## Al₄Se₃S (P3m1, #156), Si atom occupying an Al lattice site (site 2 of 4), site fraction 1/16
PBE0 results
remark: doubtful
net spin moment of the cell: 0.500 μB
largest spin moment on one atom: 0.014 μB

## CuGaSSe (Cc, #9), (010) slab, 7.8 Å thick layer
r²SCAN results
ionization energy: 5.40 eV

## delafossite PdCoO2 (R-3m), (11-20) surface, 8.4 Å film
r²SCAN results
remark: doubtful: it includes the strain energy of another functional's geometry
surface energy: 1.88 J/m2

## HfTi₃O₈ (P2, #3), neutral Li interstitial, calculated in a cell of 24 atoms
GGA-PBE results
remark: doubtful
theoretical widest gap near the Fermi level: 2.773 eV

## Hf2TiNb3N6 (P3m1)
GGA-PBE results
lattice constant a: 3.032 Å
lattice constant c: 16.42 Å

## Li₂CSe₃ (P6₃/mcm, #193), neutral interstitial Se, calculated in a cell of 36 atoms
GGA-PBE results
largest shift of a host atom: 1.193 Å

## GaAlB₂N₄ (P3m1, #156), (112̄0) slab, 5.8 Å thick layer
GGA-PBE results
theoretical band gap: 2.02 eV

## BiSb₃Se₂Te₄ (Pm, #6), freestanding sheet, layer number N = 1
PBE+rVV10L results
electron affinity: 4.35 eV

## W₂MoN₃ (P3m1, #156), In atom occupying a Mo lattice site (site 2 of 2), site fraction 1/8
GGA-PBEsol results
remark: doubtful: it includes the strain energy of another functional's geometry
substitution energy: 2.78 eV

## CoAuAgGa (P4mm), (110) surface, 8.2 Å film
GGA-PBEsol results
surface energy: 1.31 J/m2

## In₄P₃Sb (P4̄3m, #215)
PBE0 results
theoretical widest gap near the Fermi level: 1.525 eV
theoretical gap between filled and empty levels: 1.525 eV

## Hf2Sn2S3TeSe4 (Pm)
revPBE results
remark: doubtful: it includes the strain energy of another functional's geometry
energy of mixing from Hf2Sn2S3Se5 and Hf2Sn2S3Te5 in the Pm structure: -7.410 meV/atom